First-principles data

Crystal & Space group & Theory & Average QTAIM charge of Pb [e] & Average QTAIM charge of In [e] & Average QTAIM charge of P [e] & Average QTAIM charge of O [e] \\
\hline
Pb2In(PO4)(P2O7) & P2_1/c & r2SCAN meta-GGA & 1.56 & 2.12 & 3.87 & -1.53 \\